Calculated properties

DD-PBE0 on HSE06 geometries run on wurtzite AlN [P63mc], Mn on Al's site, charge +1, spin 3/2, about Cs symmetry, nucleus: Mn with 4 N at 1.87 to 1.90 Å, part of the defect and with the most spin finished: Voronoi atomic spin population ρ = 3.028 electrons
r²SCAN on HSE06 geometries run on A-La2O3, yttrium–aluminum complex (Y_La–Al_La), charge -1, spin 1/2, about Cs symmetry, nucleus: Y with 7 O at 2.20 to 2.99 Å and 1 Al at 3.19 Å, part of the defect and with the most spin finished: Voronoi atomic spin population ρ = 0.103 electrons
rev-vdW-DF2 run on m-HfO2(001), aminated, with bridging NH2 and bridging OH densities of 3.8 and 3.8 per nm² respectively, band of the Hf-O stretch of O bonded to Hf and Mo (mixed with the antisymmetric Hf-N stretch of NH bonded to two Hf and Mo; the higher in wavenumber of 2 such; one mode per cell) at the reacting site after the step N-H* + MoO2Cl2 → N-MoO2Cl* + HCl, simulation cell of 1.1 nm² (remark: not checked against measurements; the product may have lower forms; less sure, as it couples to atoms that were held) finished: infrared intensity I_⊥ (per cell, field perpendicular to the surface plane) = 0.0 km/mol
LDA run on bilayer of H-MoSeTe (Se-Mo-Te from the bottom) in AbA BcB stacking, stacking listed bottom to top, anions in uppercase (remark: not checked against measurements) finished: vdW gap d_vdW (atomic plane to atomic plane) = 3.130 Å, potential step (top vacuum minus bottom vacuum) = 1171.3 mV, wavenumber of the rigid-layer shear mode = 20.4 1/cm, rigid-layer breathing mode frequency = 28.7 1/cm
r²SCAN + Kubo-Greenwood on PBEsol geometries run on Rh [Fm-3m], random substitution of rhodium by arsenic, N_defects/N_sites = 12.0/100, static ions, directional average finished: residual (zero-temperature) resistivity = 47.9 μΩ cm, ρ_res/c (c = defect concentration) = 4.0 μΩ cm per % of sites
HISS run on Si₂Ge≡Ge• centre near the SiO2/relaxed Si0.5Ge0.5(001) interface, 0.9 Å into the Si0.5Ge0.5 from interface 1, total charge 0, reaction: Ge• + HF → Ge-F + H (remark: one path at one site in one model; not checked against measurements) finished: ΔE of reaction, isolated reactants to isolated products = 1.02 eV
optB88-vdW//rev-vdW-DF2 run on reaction Ru(acac)3* → Ru(CH3C(O)CC(CH3)O)(acac)2* + H* on Al-terminated RuAl(100) precovered with 11.2 H per nm², 1.61 nm² cell, acac: acetylacetonate (remark: the same calculation in rev-vdW-DF2 missed its lab check on clean surfaces' barriers; the barrier may be far too high, as the path may not begin at the reactant's lowest pose; it binds differently on the clean surface) finished: change in transition-state energy from the clean surface, with both energies relative to the gas = -1.11 eV
HSE06 ΔSCF on r²SCAN+rVV10 geometries run on clean (0001) face of Al2O3 in the alpha phase, C atom (bonded to 2 H and 2 F) of intact adsorbed CH2F2, coverage 0.73 × 10¹⁴ cm⁻² (remark: not checked against measurements; less sure, as electrons probably drifted into a level that the hole pulls down) finished: C 1s core-level shift relative to C bonded to 2 H and 2 F in gas-phase CH2F2 = -0.53 eV
HSE06 run on monoclinic Ga2O3, iron–fluorine complex (Fe_Ga–F_O), charge 0, spin 2, on the O site with 3 Ga at a mean 1.91 Å and the Ga site with 6 O at a mean 2.00 Å, about C1 symmetry, nucleus: O with 2 Ga at 1.81 to 1.82 Å and 1 Fe at 1.98 Å, 1.98 Å from the atom with the most spin finished: p contribution to the site's PAW-sphere spin magnetisation = 0.032 electrons
harmonic transition-state theory on r²SCAN+rVV10//rev-vdW-DF2 run on H-elimination step Mo((CH3)3CN)2(N(CH3)2)2* → Mo(CH3C(CH2)(CH3)N)((CH3)3CN)(N(CH3)2)2* + H* on an Mo(321) surface carrying 16.2 B atoms nm⁻², A = 1.67 nm² (remark: the same calculation in rev-vdW-DF2 missed its lab check on clean surfaces' barriers; the barrier may be far too high, as the path may not begin at the reactant's lowest pose; may be too fast, as any rise to the separated fragments isn't counted) finished: log10 of the reactive sticking coefficient at 300 °C = 0.0
HSE06 run on diamond-cubic Ge [Fd-3m], In on Ge's site next to S on Ge's site, at the measured lattice, charge 0, spin 1/2, about C3v symmetry, nucleus: Ge with 4 Ge at 2.45 Å, 6.1 Å from the atom with the most spin, mean of 6 alike (remark: the cell is far too small for this state; sensitive to the k-mesh; the isotropic part lacks core polarization) finished: ⁷³Ge hyperfine principal value A_1 (ordered by increasing magnitude) = -16.9 MHz, ⁷³Ge A-tensor principal component (second largest in magnitude) = -17.2 MHz, ⁷³Ge principal hyperfine coupling constant (largest in magnitude) = -18.4 MHz
PBEsol on HSE06 geometries run on ordered Hf0.5Zr0.5O2 [Pc], tantalum–scandium complex (Ta_Hf–Sc_Hf), polar orthorhombic phase, Hf and Zr in alternate (001) planes, charge -1, spin 1/2, about C1 symmetry, nucleus: Sc with 7 O at 2.07 to 2.39 Å, part of the defect, 3.52 Å from the atom with the most spin (remark: not checked against measurements) finished: eQV_zz/h at the ⁴⁵Sc nucleus = -12.7 MHz
RPBE run on Nb_6 cluster on the clean TaC(100) surface, best structure from the search, no reaction with the substrate (remark: the same calculation in r2SCAN+rVV10 missed its lab check; the program warned about an electronic state) finished: island binding energy per atom with respect to well-separated adatoms (> 0 if bound) = 1.57 eV, energy to remove one atom from the cluster as an isolated adatom = 2.19 eV, formation energy per metal atom (reference: bulk metal) = 0.85 eV, cohesive energy per atom of the adsorbed cluster, including its bonding to the surface, vs. free atoms (positive = bound) = 5.53 eV, fragmentation energy into adsorbed clusters of 4 and 2 atoms = 1.39 eV, fragmentation energy into adsorbed clusters of 3 and 3 atoms = 3.06 eV
HSE06 at r²SCAN's lattice run on zinc-blende InP [F-43m], interstitial P, charge 0, Cs symmetry, local vibrational mode: the 3rd highest of 3 found about its light atoms, mostly of atoms other than the defect's P, in a phonon gap (remark: its lab check passed, but had no case like this) finished: harmonic mode frequency ω (64-site supercell, Brillouin zone sampled at one point) = 255 1/cm
harmonic transition-state theory on RPBE//rev-vdW-DF2 run on reaction Ru(Me-amd)2(CO)2* → Ru(Me-amd)2(CO)* + CO* on Ru(0001) precovered with 7.5 O per nm², 1.59 nm² cell, Me-amd: N,N'-dimethylacetamidinate (remark: the barrier may be far too high, as the path may not begin at the reactant's lowest pose; may be too fast, as any rise to the separated fragments isn't counted) finished: log10 of the reactive sticking coefficient at 300 °C, neglecting site blocking by the layer = -28.0
PBEsol ΔSCF on r²SCAN+rVV10 geometries run on clean NiSi(010) (Pnma setting, b the shortest axis), I atom (in HfI2; bonded to Hf, and to Ni of the surface; one of 2 alike) of reacted HfI4 (split into HfI2 (on Ni and Si), I (on Ni) and I (on Si)), coverage 0.89 × 10¹⁴ cm⁻² (remark: not checked against measurements; the thin slab distorts; the surface is metastable, as it has a lower form; other products may be lower) finished: BE(I 3d5/2) + Φ(adsorbate-free surface) − BE(I 3d5/2, I bonded to Hf in HfI4 gas) = -2.18 eV